DFT results

## F₆RaSn (R-3)
vdW-DF-cx results
electron effective mass m*: 0.59 mₑ

## zinc-blende BeS (F-43m), -3% biaxial strain in the (001) plane
MS-PBEl results
theoretical minimum direct band gap: 6.104 eV